Simulation summary

At the MACE-MPA-0+D3(BJ) (machine-learned potential) level, Ti2SrBaO6 (I4mm, No. 107) shows a formation energy from the elements of -3.35 eV per atom.

At the LDA level, Cd3ZnTe3Se (R3m, No. 160) shows a formation energy from the elements of -0.40 eV per atom.

At the r²SCAN level, Cu2Co8TaTi (R3m, No. 160) (remark: doubtful: it includes the strain energy of another functional's geometry) shows a formation energy from the elements of -0.03 eV per atom.

According to r²SCAN, IrCaO3 (Cmcm, No. 63) (remark: doubtful: it includes the strain energy of another functional's geometry) has a formation energy from the elements of -1.90 eV per atom.

According to PET-OMat-S (machine-learned potential), Al6CuNi3Co2 (Pmm2, No. 25) has a formation energy from the elements of -0.57 eV per atom.

At the PBEsol level, Sn3In3Au2Ni2 (P3m1, No. 156) shows a formation energy from the elements of -0.23 eV per atom.

At the PBEsol level, Al5Mo (P6_322, No. 182) shows a formation energy from the elements of -0.24 eV per atom.

At the PET-MAD-S 1.6 (machine-learned potential) level, Ga3PAs2 (Imm2, No. 44) shows a formation energy from the elements of -0.46 eV per atom.

According to MACE-MPA-0 (machine-learned potential), SnGe2O6 (C2) has a formation energy from the elements of -1.70 eV per atom.

At the PBE level, WC-type NbN (P-6m2, No. 187) shows a formation energy from the elements of -1.17 eV per atom. As measured, NbN (phase not stated) has a formation enthalpy of -237.7 kJ/mol, or -1.232 eV/atom (298 K).

According to AM05, zinc-blende InP (remark: doubtful: it includes the strain energy of another functional's geometry) has a formation energy from the elements of -0.21 eV per atom. Measurements on InP (F-43m) find a formation enthalpy of -88.7 kJ/mol (298 K).

According to LDA, α-Ga2O3 (R-3c) (remark: doubtful: it includes the strain energy of another functional's geometry) has a formation energy from the elements of -2.17 eV per atom. Experiment gives Ga2O3 (C2/m) a formation enthalpy of -1080 kJ/mol (298 K).

At the PET-OMat-S (machine-learned potential) level, Al12W2NbTi (I4/mmm, No. 139) shows a formation energy from the elements of -0.28 eV per atom.

According to MACE-MPA-0 (machine-learned potential), BaSrTiSnO6 (Pmm2) has a formation energy from the elements of -2.79 eV per atom.

According to MACE-MPA-0 (machine-learned potential), Sn2TiSiO8 (C2/m, No. 12) has a formation energy from the elements of -2.32 eV per atom.

At the PBEsol level, Ni2PAs (P-6m2, No. 187) shows a formation energy from the elements of -0.39 eV per atom.

According to PBEsol, HfTiSi2 (P21/m) (remark: doubtful: it includes the strain energy of another functional's geometry) has a formation energy from the elements of -0.85 eV per atom.

At the MACE-MPA-0 (machine-learned potential) level, Mo3CP2 (R32, No. 155) shows a formation energy from the elements of -0.28 eV per atom.

According to PBE, Ag3Ni (Pm-3m, No. 221) has a formation energy from the elements of 0.18 eV per atom.

According to PBE, TiNb3O8 (Cmmm, No. 65) has a formation energy from the elements of -2.64 eV per atom.

At the SevenNet-l3i5+D3(BJ) (machine-learned potential) level, GaS (R-3m, No. 166) shows a formation energy from the elements of -0.73 eV per atom. Experiment gives GaS (P63/mmc) a formation enthalpy of -209.2 kJ/mol, or -1.084 eV/atom (298.15 K).

According to PET-OMat-S (machine-learned potential), a sheet of BaSrHf2Se12 has a formation energy from the elements of -0.85 eV per atom.

At the LDA level, an atomically thin sheet of Bi2SeTe2 (R3m, No. 160) (1 ML) (remark: doubtful: it includes the strain energy of another functional's geometry) shows a formation energy from the elements of -0.16 eV per atom.

At the SevenNet-0 (machine-learned potential) level, GaAlN2 (P3m1) shows a formation energy from the elements of -0.99 eV per atom.